Simulation summary

formula	space group	case	functional	remark	result
H at O's lattice site in an m-HfO2(001) stack between TiN(111) electrodes	-	mixed Hf/Ti site (2 Hf, 1 Ti), 2.0 Å from the electrode's outermost plane at interface 1, 6.3×10¹³ cm⁻²	r²SCAN	one site in one model; only its sign was checked against measurements	change in electron barrier height, ΔΦB,n (positive = higher EWF) -0.05 eV
polar-face SiO2/4H-SiC structure with one Si atom near the interface replaced by C	-	in 4H-SiC, 5.8 Å from interface 1 on the Si face (0001) facing SiO2, bonded to 4 C	HSE	one site in one model; one charge is only metastable; this method missed its lab check; includes rebonding	ε_vert(+1 → 0) − E_VBM of 4H-SiC 1.35 eV; E_relax after vertical transition (+1 → 0) 1.54 eV; configuration coordinate displacement ΔQ for the +1/0 transition 3.1 amu^½ Å
Cu4Ge4Y3	Immm	structure optimized with r2SCAN, axes chosen so that c > b > a	GGA-PBEsol	-	ballistic conductance per unit area across the (001) plane 0.186 ×10¹⁵ S/m²; ballistic conductance per unit area across the (100) plane 0.290 ×10¹⁵ S/m²; ballistic conductance per unit area across the (010) plane 0.222 ×10¹⁵ S/m²; ballistic conductance per unit area across the (110) plane 0.289 ×10¹⁵ S/m²; ballistic conductance per unit area across the (101) plane 0.287 ×10¹⁵ S/m²; ballistic conductance per unit area across the (011) plane 0.226 ×10¹⁵ S/m²
CH3O on Si-terminated tetragonal WSi2(112)	-	-	rev-vdW-DF2	this method missed its lab check	E_form (ref. CH4(g), H2O(g), H2(g)) -0.39 eV
non-crystalline In–Ga–Zn oxide with [In]:[Ga]:[Zn] = 3:2:1	-	In atom (bonded to 6 O at 2.10 to 2.45 Å), defect-free quenched configuration #2	r2SCAN with semicore states	such values missed their lab check, which had only other elements; a learned potential made the glass	¹¹⁵In nuclear quadrupole coupling constant (C_Q) -259 MHz
HF adsorbed on clean Si(100)-p(2×2) with tilted dimers, 1.7 molecules nm⁻²	-	1.18 nm² surface cell	r2SCAN+rVV10	-	mean Bader charge of added H bonded to 1 Si -0.65 e; d(H-Si), mean for added H bonded to 1 Si 1.491 Å
amorphous SiO2 with 4.1 OH/nm²	-	WF6 adsorbed, 1.45 nm² supercell	optB88-vdW//r2SCAN+rVV10	not checked against measurements; one patch of a glass that a learned potential made; the slab has a lower form	adsorption energy for molecular (undissociated) adsorption, negative if favourable -0.65 eV
hydroxylated monoclinic ZrO2 (-111) surface with a bridging OH density of 4.5 nm⁻²	-	reaction O-H* + HfCp(OMe)3 → O-Hf(OMe)3* + CpH (HfCp(OMe)3 = (cyclopentadienyl)trimethoxohafnium), 1.33 nm² supercell	HSE06-D3(BJ)//r2SCAN+rVV10	r2SCAN+rVV10 missed its lab check on barriers	transition-state level, with the zero of energy at the separated reactants -2.91 eV
clean (110) facet of W	-	reaction HfCl4 → HfCl3* + Cl* at a full inhibitor layer of trichloro(propyl)silane (bound by Si(nPr)Cl3 → SiC3H7* + 3 Cl*; 1.3 per nm²), 1.48 nm² supercell, gas pressure 10 Pa	transition-state theory on r2SCAN+rVV10	not checked against measurements; from a constrained structure, not a true saddle; the inhibitors move aside, over an unknown barrier; with estimated vibrations	common logarithm of the rate coefficient for the reverse process (per second) at 250 °C 6.4; log10 of the reactive sticking probability at 250 °C 0.0
SiICH2CHCH2 on the Si-terminated IrSi(011) surface (axes b < a < c)	-	-	RPBE//rev-vdW-DF2	the same calculation in rev-vdW-DF2 missed its lab check	ΔEf [CH4(g)/SiH4(g)/HI(g)/H2(g) reference] 1.46 eV
otherwise H-terminated Ge(110)	-	reaction PH3(g) → PH2* + H* (dissociative adsorption) at two bonded surface atoms (bare Ge and bare Ge), 1.36 nm² surface cell	HSE06-D3(BJ)//r2SCAN+rVV10	r2SCAN+rVV10 missed its lab check on barriers	surface reaction barrier from the adsorbed reactant, E_act 0.93 eV; ΔE‡ measured from the infinitely separated reactants -0.08 eV; reverse activation energy 1.68 eV
p(2×2)-O/Ir(111) (0.25 ML, fcc hollow)	-	reacted PCl3 (split into Cl2P (on Ir and O) and Cl (on Ir)), θ = 0.98 nm⁻²	r2SCAN on r2SCAN+rVV10 geometries	other products may be lower	work function with the adsorbate present 5.67 eV
gaseous AlMe2(CH2SiMe3)	-	-	PBE0-D3(BJ)	-	dipole moment 0.34 D; E_HOMO -7.18 eV; calculated HOMO/LUMO gap, ΔEH-L 6.74 eV; ZPE 545.8 kJ mol⁻¹; molar entropy under standard conditions of pressure, 298 K 512 J/(mol K); harmonic wavenumber of the strongest infrared band 749 1/cm
inward fluorine diffusion at Mo3Si(110) (Si-terminated)	-	F areal density 1.5 nm⁻², from the energetically preferred site in the top 2.15 Å to that 2.15–4.3 Å below the surface	RPBE on rescaled rev-vdW-DF2 geometries	not checked against measurements	effective barrier for the overall process, ZPE not included 0.54 eV
amorphous form of InGaZnO4	-	O atom (bonded to 3 Ga; to 3 Ga and 1 Zn without the defect; 1.96 Å from the defect) at an O vacancy (charge +2; the missing O was bonded to 1 In, 1 Ga and 1 Zn; nearest metals Zn at 2.0 Å, Ga at 2.3 Å, In at 2.5 Å, Ga at 3.1 Å and Ga at 3.3 Å)	HSE06 on r2SCAN geometries	such values missed their lab check; a learned potential made the glass	NQCC C_Q for ¹⁷O 3.79 MHz
silicon dangling bond with two Si neighbors and one O neighbor, near the interface between Si(001) and HfO2	-	0.4 Å into the Si from interface 1, the upper (001) face of Si against HfO2, total charge 0, reaction: Si• + H2 → Si-H + H	LC-ωPBE + transition-state theory with a kT/h prefactor	one path at one site in one model; the released atom ends up bonded, not free; an end point may not be fully relaxed; more than one step, with one saddle converged; the same calculation in HSE06 missed its lab check	log10 of the forward rate constant (s⁻¹) from the ZPE-corrected barrier at 125 °C 5.3; log10 of the forward rate constant (s⁻¹) from the ZPE-corrected barrier at 400 °C 8.6
N-doped tetragonal (P42/nmc) ZrO2 with N on 3.12% of anion sites and charge-compensating O vacancies on 1.56% of O sites	-	fully relaxed Zr32O61N2 supercell	r2SCAN+rVV10	not checked against measurements	minimum pseudocubic lattice parameter 5.084 Å; intermediate-length cell edge in the pseudocubic setting 5.089 Å; longest edge of the pseudocubic cell 5.181 Å
monoclinic gallia	-	Mg at the Ga position, 6-coordinate Ga site, mean Ga–O bond length 2.00 Å, spin-only moments 1 μB (charge 0) and 0 μB (charge -1)	DD-r2SCAN	this level is far from its measurements; such values missed their lab check	emission FWHM at 0 K for electron capture in charge state 0 0.60 eV
NiSi (nickel monosilicide)	Pmmn	structure optimized with r2SCAN, axes chosen so that c > b > a	r2SCAN + Boltzmann transport with a constant mean free path	this method missed its lab check; the mean Hall coefficient's sign depends on the scattering that is assumed	ordinary Hall effect (OHE) coefficient in a weak a-axis magnetic field at 295 K (negative for electrons) -1.37 ×10⁻¹⁰ m³/C; ordinary RH at 295 K (H ∥ b, low-field limit, negative if electron-like) -3.79 ×10⁻¹⁰ m³/C; ordinary weak-field Hall coefficient at 295 K with the field along the c axis (negative for electron-like carriers) 0.142 ×10⁻¹⁰ m³/C; direction-averaged initial slope dρ_H/dB of the ordinary Hall resistivity at 295 K (negative if electron-like) -1.67 ×10⁻¹⁰ m³/C
O⁻ formation from gaseous PtO(OH)2 by electron-induced ion-pair dissociation, leaving Pt(OH)2⁺	-	-	r2SCAN-D4//ωB97X-D3(BJ)	not checked against measurements; a ground state's spin is unsure	0 K thermochemical threshold energy 11.41 eV
SiH2CH3 adsorbed on Si-terminated hexagonal MoSi2(10-11)	-	-	RPBE//rev-vdW-DF2	the same calculation in rev-vdW-DF2 missed its lab check; some starts fell apart, so it may be short-lived	E_form (ref. CH4(g), SiH4(g), H2(g)) 0.08 eV
an O vacancy near the interface of amorphous Al2O3 on amorphous In3GaZn2O8	-	6.8 Å into the amorphous In3GaZn2O8 from interface 1, at a site bonded to 1 Ga + 1 In + 2 Zn	TASK	one site in one model; the glass itself may hold the carrier; includes a wider rearrangement of the stack; not converged with the cell's size; an unsure charge correction; a lower structure may be missing; the same calculation in HSE06 missed its lab check	E(+2/0) − EV, with EV of amorphous In3GaZn2O8 1.41 eV
4H-carborundum	-	vacant C site, at the k site of the C sublattice, magnetization 1 μB (charge state +1) and 0 μB (charge state 0), metastable geometry in charge state 0	DD-r2SCAN	a lower electronic state was found; such barriers missed their lab check, and real ones can be far lower	nonradiative electron capture barrier in the Marcus approximation, charge state +1 before capture 0.23 eV; ΔEb for hole capture, q = 0 (classical, from potential energy curves along the configuration coordinate) 0.72 eV; Marcus activation energy for hole capture by the defect in charge state 0 0.57 eV
acetic acid adsorbed on bare MgO(100)	-	coverage 0.71 per nm², reacted: split into C2H3O2 (on Mg) and H (on O), 1 O-H bond opened	HSE06-D3//r2SCAN+rVV10	other products may be lower	E_ads for reactive adsorption from the gas phase (negative if exothermic) -1.67 eV
the gas-phase reaction WCl5 + HF → WFCl4 + HCl	-	-	transition-state theory on PBE0-D3(BJ)	not checked against measurements; spin-orbit coupling is treated only roughly; the barrier from the reactants' complex may be much higher	log10 of the rate per molecule in s⁻¹ at a co-reactant partial pressure of 100 Pa and 200 °C 1.3; log10 of the rate per molecule in s⁻¹ at a co-reactant partial pressure of 100 Pa and 300 °C 1.6; log10 of the rate per molecule in s⁻¹ at a co-reactant partial pressure of 100 Pa and 400 °C 1.8
zincblende gallium monophosphide	F-43m	F at the P position, 1E20 defects/cm3 of charge +2, F relaxes away from the ideal site, phonon scattering by carriers not included	PBEsol (partly with r2SCAN force constants) + T-matrix and Boltzmann transport	the same calculation in r2SCAN missed its lab check on dopants that give free carriers; the defect's scattering is probably a little low	κ_lat at 300 K with the defect modeled as a pure force-constant perturbation 26.0 W m⁻¹ K⁻¹
amorphous HfO2 with 6.7 OH/nm²	-	tetrakis(dimethylamido)hafnium adsorbed on a full inhibitor layer of butylphosphonic acid (bound by BuPO3H2 + OH* → PC4H10O3* + H2O; 3.3 per nm²), less one molecule per cell,, 1.19 nm² supercell	HSE06-D3(BJ)//r2SCAN+rVV10	not checked against measurements; one patch of a glass that a learned potential made	adsorption energy for molecular (undissociated) adsorption, negative if favourable -1.09 eV
the 180° domain wall on (10-10) in wurtzite Al0.574Mg0.213Hf0.213N	-	the zigzag inversion boundary IDB*, one random arrangement of 216 sites	r2SCAN+rVV10	-	d_mean(Al) inside a domain 1.912 Å; d_mean(Mg) inside a domain 2.084 Å; d_mean(Hf) inside a domain 2.063 Å; d_mean(Al) at the domain wall 1.909 Å; d_mean(Mg) at the domain wall 2.091 Å; d_mean(Hf) at the domain wall 2.048 Å
TaCl5 on the bare (001) surface of TiSi2 in the C54 structure	-	not dissociated, surface concentration 0.64E14 cm-2	rev-vdW-DF2	the thin slab distorts; the surface is metastable, as it has a lower form; at best metastable, as a reacted form is lower in r2SCAN+rVV10	d_min(Ta_ads-Si_surf) 2.56 Å
bare Mo(110)	-	reaction Co(C5H5)(CO)* → Co(C5H5)* + CO* (further dissociation; following CoCp(CO)2 → Co(C5H5)(CO)* + CO*; the grafted Co is bonded to three Mo of the surface), 1.12 nm² cell	rev-vdW-DF2//r2SCAN+rVV10	not checked against measurements	reverse activation energy 0.07 eV
B2 nickel monoaluminide	Pm-3m	Au at the Al position	RPBE	not checked against measurements	Ω_rel 5.2 Å³; dE_f/dε for biaxial strain in the (001) plane, tension positive -33 meV/%; slope of defect formation energy vs. axial tensile strain, uniaxial stress in the [100] direction -10 meV/%
amorphous Ga-Zn oxide (Ga:Zn = 1:2)	-	O atom (of a hydroxyl; neighbours Ga at 1.89 Å (which has 4 O), Ga at 2.05 Å (5 O); H at 1.008 Å; 1.01 Å from the defect) at interstitial H (charge -1; as a hydroxyl; nearest metals Ga at 2.3 Å, Ga at 2.5 Å, Ga at 2.6 Å, Zn at 3.1 Å and Zn at 3.1 Å)	HSE06 on r2SCAN geometries	such values missed their lab check; a learned potential made the glass; metals trap two of the electrons, and in HSE06 such forms are almost never as stable as charge +1	NQCC C_Q for ¹⁷O 5.70 MHz; EFG asymmetry parameter η 0.27